DFT results

In₄NPAs₂ [P3m1]
functional: DFT-PBEsol
computed electronic band gap: 0.00 eV

Ga₅SbAs₄ [I-4]
functional: optB88-vdW
remark: doubtful: it includes the strain energy of another functional's geometry
formation enthalpy: -0.28 eV per atom

Co2MnNiB2 [Fmm2], +1.5% shear strain between [001] and [100]
functional: DFT-r2SCAN
avg. NN distance rNN: 2.129 Å
shortest center-to-vertex distance in the Ni coordination polyhedron: 2.152 Å
distance from Ni to its farthest first-shell neighbor: 2.722 Å

WC-type molybdenum phosphide, sheared by +3% between the [0001] and [11-20] axes
functional: DFT-PBEsol
ρ(300 K): 10.4 uOhm cm

W2N [P63/mmc], +4.5% biaxial strain in the (10-10) plane, other dimensions held
functional: r2SCAN+SOC
density of states within about 0.2 eV of the Fermi energy: 0.545 states/eV per atom
E(ε) − E(0): 117.2 meV per atom
average in-plane normal stress (+ tensile, − compressive): 30.69 GPa

MgHg2Zn2S5 [Imm2]
functional: DFT-r2SCAN
average volume per atom: 22.6 Å3/atom

Al3AsSb2 [Imm2], at 4.5 GPa
functional: DFT-PBEsol
remark: without LO-TO splitting
maximum zone-center phonon frequency (no LO-TO splitting): 374 cm-1

CdZn₂S₂Se [Imm2]
functional: vdW-DF3-opt2
formation enthalpy: -0.75 eV per atom

LiBaP [P4/nmm], with the lattice vectors of LiBaAs
functional: HSE03
computed electronic band gap: 0.89 eV

RaSrMgMoO₆ [F-43m]
functional: DFT-PBEsol
formation enthalpy: -2.67 eV per atom

CaAu₂F₈ [C2/m]
functional: BEEF-vdW
formation enthalpy: -1.95 eV per atom

KAlSe₂ [I-42d]
functional: DFT-r2SCAN
static relative permittivity: 8.7

SOBr₂ [P2₁/m]
functional: SevenNet-l3i5+D3(BJ) (machine-learned potential)
remark: without LO-TO splitting
maximum zone-center phonon frequency (no LO-TO splitting): 1190 cm-1

Mg3Zn5S5Se3 [P3m1]
functional: DFT-r2SCAN
static relative permittivity: 8.1

Ac₄AsPH₄Br₂ [C2/m]
functional: DFT-r2SCAN
formation enthalpy: -1.48 eV per atom

Bi2Te3 [P21/m]
functional: CAM-B3LYP
computed electronic band gap: 3.49 eV
measured: Bi2Te3 (Sb2Te3 type): band gap 0.13 eV (single crystal, 290 K, indirect, nearly intrinsic crystal, optical transmission)

Zr3WO8 [P1]
functional: DFT-PBEsol
computed electronic band gap: 0.00 eV

Zr₂OS [P6₃/mmc]
functional: DFT-r2SCAN
D_calc: 6.521 g/cm3
avg. NN distance rNN: 2.416 Å
cell length a: 3.234 Å
c-axis lattice parameter: 12.96 Å
⟨d⟩ from the O site to its 6 NNs: 2.355 Å

YTlSSe [P-6m2], uniaxial strain ∥ [0001]: -1.2%
functional: DFT-r2SCAN
average transverse strain: 0.320 %

LaNi4Si [Cmmm]
functional: BEEF-vdW
average volume per atom: 14.7 Å3/atom

HfPtCuIn [F-43m]
functional: PET-OMat-S (machine-learned potential)
bulk modulus B: 146 GPa

indium monoselenide [C2/m]
functional: r2SCAN+D3(BJ)
remark: doubtful: it relaxed to a cell whose proportions differ from the given one's by over 8%
lowest ω_opt(Γ) (< 0 if imaginary): 62.02 cm-1

antiperovskite Co₃CuN
functional: DFT-HSE06
bulk modulus B: 193 GPa

HfAgNiAl [P6₃mc]
functional: DFT-PBEsol
remark: without LO-TO splitting
maximum zone-center phonon frequency (no LO-TO splitting): 323 cm-1